First-principles data

## Pt4NiAl4Co [Amm2]
r2SCAN meta-GGA results
volume per atom: 13.7 Å³ per atom